ordered Bi2S1.5Te1.5, 2D slab, isotropic in-plane strain of +0.8%
functional: PBE+D3(BJ)
ionisation energy: 5.51 eV

SbScSeTe2, 2D slab
functional: HSEsol
remark: doubtful
ionisation energy: 4.81 eV

SbScSnTe4, 2D slab
functional: PBE
remark: doubtful
ionisation energy: 4.48 eV

GaN (gallium(III) nitride), 2D slab
functional: PBEsol+D3(BJ)
ionisation energy: 5.39 eV